| crystal | symmetry | system | functional | DOS near EF (about ±0.2 eV) [states/eV per atom] | strain energy [meV/atom] | mean biaxial stress (tension positive) [GPa] |
|---|---|---|---|---|---|---|
| Ag2 Ba1 Ca1 Sn2 | Imm2 | biaxially strained by -1.5% in the (100) plane | r²SCAN | 0.267 | 3.133 | -1.222 |